Calculated properties

Q: What does DFT-r2SCAN give for damiaoite (PtIn2)?
A: The N(E) within ~0.4 eV of E_F is 0.363 states/eV per atom, the shear modulus (VRH average) is 31.44 GPa, the Hill-averaged Young's modulus is 85.91 GPa, the C11 is 145.5 GPa, the C12 is 87.82 GPa and the C44 is 33.30 GPa.

Q: What does mBEEF give for Sc6In2CN in P4/mmm, no. 123 ((1+1) SL)?
A: The N(E) within ~0.4 eV of E_F is 0.368 states/eV per atom.